Task: estimate the rSCAN result for Hf₂SnGeO₈ (space group I4̄m2) (remark: doubtful: it includes the strain energy of another functional's geometry).
Answer: energy of mixing from HfGeO4 and HfSnO4 in the I41/amd structure 11.38 meV/atom